Crystal & Symmetry & Case & Functional & Remark & Formation enthalpy [eV/atom] \\
\hline
Co4Cu5Ni & P2/m & - & PBEsol & - & 0.16 \\
Ag5Au3 & Amm2 & - & PET-OMat-S (machine-learned potential) & - & -0.05 \\
HoSb$_2$O$_4$Cl & #123 & - & MACE-MPA-0 (machine-learned potential) & - & -2.19 \\
Ba$_4$Pt & #221 & - & HSE06 & - & -0.42 \\
W$_2$Ru$_5$ & #166 & - & HSE06 & - & 0.22 \\
Fe$_4$Co$_6$NiPd$_5$ & #2 & - & BEEF-vdW & doubtful: it includes the strain energy of another functional's geometry & 0.11 \\
ZrTaV2O6 & R3 & - & WC & doubtful: it includes the strain energy of another functional's geometry & -2.60 \\
Cu$_2$HgGeS$_4$ & #40 & - & r2SCAN & - & -0.28 \\
Bi$_3$InS$_6$ & #160 & - & rev-vdW-DF2 & - & -0.51 \\
SnGeSSe & P2/m & - & PBEsol & - & -0.34 \\
In$_2$BiAs & #115 & - & rSCAN & doubtful: it includes the strain energy of another functional's geometry & -0.19 \\
Ga2Sb2Te5Se & P1 & - & r2SCAN & - & -0.25 \\
TiNiAl$_6$ & #12 & C2/m ordering, 83% unlike pairs & LDA & doubtful: it includes the strain energy of another functional's geometry & -0.27 \\
Ni$_2$Co$_3$Pd$_2$ & #12 & - & r2SCAN & doubtful: it includes the strain energy of another functional's geometry & 0.04 \\
Al$_5$GaInP$_7$ & R3m, #160 & - & HSE06 & - & -0.63 \\
In8N2AsP3Sb2 & C2 & - & LDA & doubtful: it includes the strain energy of another functional's geometry & -0.09 \\
Fe$_5$BSi$_2$ & #140 & - & PBEsol & - & -0.43 \\
Sc$_2$Te$_3$ & #167 & - & HSE06 & doubtful: it includes the strain energy of another functional's geometry & -1.42 \\
Ni5Au2Sb & I4/mmm & - & LAK & doubtful: it includes the strain energy of another functional's geometry & 0.11 \\
MgV2O4 & R3m & - & PBEsol & not the ground state; doubtful & -2.41 \\
Hf4V2Ge5 & Ibam & - & PBEsol & - & -0.69 \\
Bi2STe2 & P2/m & - & HSE06+D3(BJ) & doubtful: it includes the strain energy of another functional's geometry & -0.27 \\
Zr$_2$NbB$_6$ & #166 & - & rMS-RPBEl & - & -0.94 \\
TiZr$_6$Bi & #147 & - & PBEsol & - & -0.14 \\